Computed values

AlGaAs2 (Cm) was studied in PBEsol+D3, where its energy of mixing ΔE_mix (reference states: GaAs and AlAs, both in space group P63mc) equals 3.017 meV/atom.